Simulation summary

When a bismuth dopant on an antimony site (3-fold site) in YSb4Te7 (space group P-3m1, #164) (site fraction 1/12) is calculated with MS1 (remark: doubtful: it includes the strain energy of another functional's geometry), the substitutional energy is -0.20 eV.
When the (100) NbAsO5 surface (space group P4/n, #85) (slab thickness = 9.9 Å) is calculated with MS0 (remark: doubtful: it includes the strain energy of another functional's geometry), the surface energy σ is 1.09 J/m^2.